DFT results

- amorphous mixed oxide of indium, gallium and zinc in the atomic proportions 3:1:1, O atom (neighbours In at 2.02 Å (which has 5 O), In at 2.06 Å (6 O), In at 2.09 Å (6 O)), defect-free, melt-quenched sample 4, broadened by 1 eV, energy scale aligned to the experimental peak of ZnO: r2SCAN with a full core hole (remark: not checked against measurements; a learned potential made the glass) O K-edge absorption cross section at the 1st of 3 peaks 1.04 Mb, peak absorption cross section at the oxygen K edge (2nd peak out of 3) 0.57 Mb, O K-edge NEXAFS cross section at the 3rd of 3 maxima 0.58 Mb
- MoO(OH)Br$_{2}$ on Si-terminated Mo$_{3}$Si(110): rev-vdW-DF2 shortest Mo-Si distance (adsorbate Mo, surface Si) 2.40 Å, shortest Mo_ads–Mo_surf distance 2.81 Å, shortest Br-Mo distance (adsorbate Br, surface Mo) 2.85 Å, shortest O-Si distance (adsorbate O, surface Si) 1.74 Å, shortest O-Mo distance (adsorbate O, surface Mo) 2.18 Å, longest intra-adsorbate Mo-Br bond length 2.75 Å
- Fe at the Σ5 (310)[001] symmetric tilt grain boundary in bcc Mo, substituting on the most open Mo site, one solute atom per 0.78 nm²: r2SCAN (remark: this method missed its lab check) segregation energy relative to a substitutional site in bulk Mo (negative = favorable segregation) -0.01 eV
- gaseous WO2Et2, name: diethyldioxotungsten: binary-encounter-Bethe (BEB) theory on Hartree-Fock orbitals with an ωB97M-V threshold (remark: not checked against measurements; Hartree-Fock's electronic state may differ from DFT's) peak total electron-impact ionisation cross-section 16.8 Å², electron impact energy at maximum σ$_{ion}$ 83 eV
- amorphous In-Ga-Zn oxide (In:Ga:Zn = 2:1:1), O atom (bonded to 1 Ga and 2 Zn; to 1 In, 1 Ga and 2 Zn without the defect; 3.62 Å from the defect) at an O vacancy (charge +2; the missing O was bonded to 2 In and 1 Ga; nearest metals In at 2.2 Å, Ga at 2.7 Å, Zn at 2.7 Å, In at 2.7 Å and Zn at 3.0 Å): HSE06 on r2SCAN geometries (remark: such values missed their lab check; a learned potential made the glass) C_Q(¹⁷O) -3.94 MHz
- cuprite (dicopper oxide), H$_{i}$-Na$_{Cu}$ pair, defect charge 0, near-Cs geometry, strictly C1: r2SCAN mean separation of the defect's hydrogen atom from 3 neighbouring copper atoms 1.772 Å, total spin magnetic moment 1 μ_B
- OH adsorbed on bare θ-TaN(0001), ending in Ta, not dissociated, surface concentration 1.12E14 cm-2: vdW-DF2 (remark: the same calculation in r2SCAN+rVV10 missed its lab check; the surface is metastable, as it has a lower form; at best metastable, as a reacted form is lower in r2SCAN+rVV10) adsorption energy (negative if bound) -5.11 eV
- gaseous TaCl4(NMe2)⁺, doublet, cation of: tetrachloro(dimethylamido)tantalum: ωB97X-D3(BJ) stockholder (Hirshfeld) charge on Ta 0.67 e, lowest net atomic charge on Cl from Hirshfeld population analysis -0.07 e, most positive stockholder (Hirshfeld) charge of any Cl atom 0.00 e, Hirshfeld (stockholder) charge on the dimethylamido moiety 0.46 e, Hirshfeld spin density on Ta -0.01, lowest Hirshfeld spin population on a single Cl atom 0.00
- asymmetric 46.8° grain boundary (1 -12 8)/(14 -3 2) (Σ19) in fluorite CoSi2: PBEsol + Landauer transport (remark: the same calculation in r2SCAN missed its lab check on pure metals' clean boundaries; a lower structure may exist; may depend on the cell's size; may not be converged) ASR (area-specific resistance) 1.81 fΩ m², 1 − T̄ (T̄ = mean electron transmission probability) 59.3 %, Landauer conductance per unit area 0.3275 ×10¹⁵ S/m²
- a-InGaZnO$_{4}$ obtained at a quenching rate of 3 K ps⁻¹, O atom (bonded to 2 In and 1 Ga at 1.85 to 2.21 Å), quenched, defect-free, sample ID 8: LAK on r2SCAN geometries (remark: such values missed their lab check; a learned potential made the glass) C_Q(¹⁷O) 5.43 MHz
- interstitially incorporated Cu in amorphous Y$_{2}$Si$_{2}$O$_{7}$, net charge +1, mean of per-cell minimum-energy sites: r2SCAN (remark: this method missed its lab check; a learned potential made the glass) nearest-neighbour distance from Cu 1.88 Å
- a-Al$_{2}$O$_{3}$ (7.2 F/nm²), surface Al atom (bonded to 4 O, and to F of the adsorbate; 3.0 Å below the adsorbate-free surface's top heavy atom) beside reacted HF (split into F (on Al) and H (on O)), adsorption density 0.90 nm⁻²: r2SCAN ΔSCF on r2SCAN+rVV10 geometries (remark: its lab check passed, but had no case like this; one small patch, and a learned potential made the glass; the surface is metastable, as it has a lower form; other products may be lower) Al 2p3/2 core-level shift with respect to the substrate line 0.70 eV, Al 2p3/2 XPS shift due to initial-state effects, measured from the substrate's own peak 0.47 eV, final-state contribution to the Al 2p3/2 core-level shift relative to the substrate peak 0.23 eV
- a 4-atom Rh cluster on a free monolayer of MoS2, with one top S in 16 missing, lowest form found, unreacted with the surface: HSE06+D3(BJ)//r2SCAN+rVV10 (remark: the same calculation in r2SCAN+rVV10 missed its lab check; each separated part has a vacancy of its own; rests on an intact structure that is metastable against reacting with the surface) average adatom–adatom binding energy per atom of the cluster, isolated-adatom reference (positive = attractive) -0.90 eV, fragmentation energy into adsorbed clusters of 2 and 2 atoms -0.24 eV
- zinc-blende gallium(III) arsenide, K$_{Ga}$: r2SCAN with HSE06 band edges (remark: a further charge may be stable) most positive thermodynamically stable charge state 0.00 e, q$_{min}$ (lowest stable charge state) -2 e
- gas-phase dissociative ionization e⁻ + CF3CF2CHF2 → n-C3F7⁺ + H + 2 e⁻, parent molecule: 1,1,1,2,2,3,3-heptafluoropropane: B2GP-PLYP-D3(BJ)//ωB97X-D3(BJ) (remark: this method's mean absolute error is over its lab check's limit) 0 K thermochemical threshold energy 13.44 eV
- 5-atom Mo nucleus on a Rh(111) substrate, minimum-energy piled-up or vertical arrangement: PBEsol minimum Mo-Mo interatomic distance in the cluster 2.30 Å, d$_{min}$ to surface Rh 2.44 Å, net Bader charge of the cluster 1.79 e, μ$_{spin}$(cluster), Hirshfeld 0.0 μ_B, adhesion energy from a single-point free-cluster reference at the supported geometry (positive if bound) 14.88 eV
- α-quartz SiO2 (P3221), interstitial Ir, net spin 0 μB at charge -1 and 1 μB at charge -2, in a metastable form at charge -2: DD-r2SCAN generalized coordinate change ΔQ, charge states -1/-2 11.34 amu^½ Å, largest single-atom relaxation between charge states -1 and -2 0.88 Å
- SiCl_ads → Cl_ads + Si_ads on the (111) surface of copper: harmonic transition-state theory on optB88-vdW//rev-vdW-DF2 (remark: the same calculation in rev-vdW-DF2 missed its lab check on barriers) decadic logarithm of the forward rate coefficient in s⁻¹ at 200 °C 6.6, decadic logarithm of the forward rate coefficient in s⁻¹ at 300 °C 7.7, decadic logarithm of the forward rate coefficient in s⁻¹ at 400 °C 8.4, log10 k$_{b}$ (s⁻¹ per site, unit coverages) at 300 °C 10.1
- the gas-phase dissociation SnH2Et2⁻ → SnHEt2 + H⁻: ωB97M-V//ωB97X-D3(BJ) (remark: not checked against measurements; the ion is at best metastable) ΔE$_{diss}$(0 K) 1.81 eV
- an O vacancy near the interface of amorphous SiO2 on amorphous InGaZnO4 (model 2), 1.2 Å into the amorphous InGaZnO4 from interface 1, at a site bonded to 1 In + 2 Zn, Fermi level at the VBM of amorphous InGaZnO4, against O2 molecules: HISS (remark: one site in one model; the defect moves or rebonds away from this site; a nearby site is lower; not converged with the cell's size; a lower structure may be missing; not checked against measurements) E$_{form}$(q = +2) -3.00 eV
- rock salt AlN with Ca on 4.17% of the cation sites and Si on 4.17% of the cation sites, stress-free, one quasi-random Al44Ca2Si2N48 cell: LDA (remark: the same calculation in r2SCAN+rVV10 missed its lab check) E − E$_{wz}$ 236.4 meV per formula unit
- magnesia (Fm$\bar{3}$m), Na$_{Mg}$-B$_{Mg}$ pair, charge 0, Cs symmetry, local vibrational mode: the 3rd highest of 4, mostly of atoms other than the defect's B and Na: r2SCAN (remark: its lab check passed, but had no case like this) ¹¹B→¹⁰B isotope shift of the harmonic frequency for the defect's B atom 1.8 cm^-1
- free-standing monolayer h-BN with a four-atom hole (one N and its three neighbours) whose 6 rim atoms are O-substituted, plus one adsorbed Au atom: RPBE on r2SCAN+rVV10 geometries (remark: the same calculation in r2SCAN+rVV10 missed its lab check) E$_{TS}$ − E$_{free}$ atom for penetration through the sheet 1.84 eV, transition-state energy of through-layer migration, adatom on the pristine layer as reference 1.65 eV
- the gas-phase dissociation ZnCl(acac) → Zn(acac) + Cl, acac: acetylacetonato: B2GP-PLYP-D3(BJ)//ωB97X-D3(BJ) (remark: not checked against measurements) BDE at 0 K 4.54 eV